## CaLaPTe (space group R3m)
r²SCAN+rVV10 and r²SCAN results
mean LO phonon frequency ωLO: 30 meV

## InAlP2 (space group I-42d), at 300 K
DFT-r2SCAN results
phononic part of the thermal conductivity for heat flow along the crystallographic a axis: 29 W/(m·K)
lattice thermal conductivity κl in the b direction: 29 W/(m·K)
lattice thermal conductivity along the c axis: 28 W/(m·K)

## Th3P4 (thorium(IV) phosphide) (space group I-43d)
DFT-r2SCAN results
ε(0): 34.4

## BaMgO2 (barium magnesium oxide) (space group P4/nmm)
DFT-HSE06 results
high-frequency dielectric constant: 3.55
refractive index (RI): 1.88
double refraction: 0.043
reflectance in the transparent region below the gap: 0.094
high-frequency polarizability α∞: 6.62 Å³ per formula unit

## BiB2O4F (space group P3_2), valence-band holes
HSE06+SOC results
S (600 K, doping 1e+18 cm⁻³): 831 μV K⁻¹
S (600 K, doping 1e+19 cm⁻³): 633 μV K⁻¹
S (600 K, doping 1e+20 cm⁻³): 434 μV K⁻¹
S (600 K, doping 1e+21 cm⁻³): 236 μV K⁻¹

## GaSnSbO6 (space group P-31c), mobile electrons
r²SCAN+SOC results
max. power factor/τ (T = 300 K): 1.9 ×10¹⁰ W/(m K² s)
max. power factor/τ (T = 600 K): 5.3 ×10¹⁰ W/(m K² s)
max. power factor/τ (T = 900 K): 9.5 ×10¹⁰ W/(m K² s)

## La3SbN2 (space group Pmmn)
r²SCAN+SOC results
remark: The undoped crystal's own electrons and holes change the coefficient by 10 μV/K or more up to 10¹⁸ per cm³ at 300 K, up to 10¹⁹ at 600 K and up to 10²⁰ at 900 K, and the second set's often at heavier doping and lower temperature too. Those values hang on the gap, and on giving electrons and holes the same relaxation time. r2SCAN usually makes a gap too narrow. HSE06 gives these bands a gap of 0.25 eV
thermoelectric power of the undoped crystal at 300 K: -38 μV K⁻¹
thermoelectric power of the undoped crystal at 600 K: 12 μV K⁻¹
thermoelectric power of the undoped crystal at 900 K: 24 μV K⁻¹

## InAlS3 (space group Cmc21), at 300 K
r²SCAN+rVV10 results
κ_lat: 3.4 W/(m·K)
lattice thermal conductivity without isotope scattering: 3.4 W/(m·K)
phonon thermal conductivity κph in grains of size 100 nm: 2.4 W/(m·K)
lattice thermal diffusivity: 1.9 mm²/s
volumetric heat capacity at constant volume: 1.76 MJ/(m³ K)
anharmonic linewidth/frequency (heat-capacity-weighted, %): 3.1

## ZnIrAsO6 (space group P-31c)
DFT-r2SCAN results
average phonon frequency: 387 cm⁻¹
first-moment Debye temperature: 743 K
max. phononic bandgap width: 35 cm⁻¹
zero-point energy (ZPE): 72.0 meV atom⁻¹
gravimetric heat capacity at constant volume (298 K): 0.384 J/(g K)

## CuIn3P2S2 (space group P-4m2), mobile electrons
r²SCAN+SOC results
remark: The undoped crystal's own electrons and holes change the coefficient by 10 μV/K or more up to 10¹⁸ per cm³ at 600 K and up to 10¹⁹ at 900 K, and the second set's often at heavier doping and lower temperature too. Those values hang on the gap, and on giving electrons and holes the same relaxation time. r2SCAN usually makes a gap too narrow. HSE06 gives these bands a gap of 1.02 eV
S (300 K, doping 1e+18 cm⁻³): -177 μV K⁻¹
S (300 K, doping 1e+19 cm⁻³): -62 μV K⁻¹

## Al2TeS2 (space group I4_1md)
r²SCAN+rVV10 and r²SCAN results
remark: signs depend on the cell's orientation
piezoelectric matrix element e15 (stress-charge form): -0.11 C/m²
piezoelectric matrix element e31 (stress-charge form): -0.14 C/m²
piezoelectric matrix element e33 (stress-charge form): 0.12 C/m²

## Ba2SrSi6O12N2 (space group P-3)
DFT-r2SCAN results
vib. free energy (50 K): 90 meV atom⁻¹
vib. free energy (100 K): 88 meV atom⁻¹
vib. free energy (200 K): 80 meV atom⁻¹
vib. free energy (298 K): 65 meV atom⁻¹
vib. free energy (600 K): -12 meV atom⁻¹
vib. free energy (1000 K): -165 meV atom⁻¹

## Ba5Ho8Mn4O21 (barium holmium manganese oxide) (space group I4/m)
r²SCAN+U results
root-mean-square displacement of Ba along one axis at 298 K: 0.085 angstrom
root-mean-square displacement of Ho along one axis at 298 K: 0.063 angstrom
root-mean-square displacement of Mn along one axis at 298 K: 0.071 angstrom
root-mean-square displacement of O along one axis at 298 K: 0.086 angstrom

## K2HgSnSe4 (space group I-42m), at 300 K
r²SCAN+rVV10 results
cutoff frequency for 50% of the phonon heat transport in 100 nm grains: 40 cm⁻¹
cutoff frequency for 90% of the phonon heat transport in 100 nm grains: 105 cm⁻¹

## GaGeAsS (space group P3m1), evaluated at temperature T = 300 K
r²SCAN+rVV10 results
median group speed of heat-carrying modes in the direction of best heat conduction: 2.0 km s⁻¹
median phonon lifetime (heat-carrying modes, κ_max direction): 30 ps

## In2SnTe (indium tin telluride) (space group I-42d)
r²SCAN+rVV10 results
pressure shift rate of the highest-frequency vibrational mode: 6.2 cm-1/GPa
Grüneisen parameter of the highest-frequency mode: 1.20
minimum mode Grüneisen parameter γ_min (ω ≥ 50 cm-1): -0.7
B: 39 GPa